HSE06 run on PtNi₃Al₄ [Cmmm] finished: calculated band-gap energy = 0.00 eV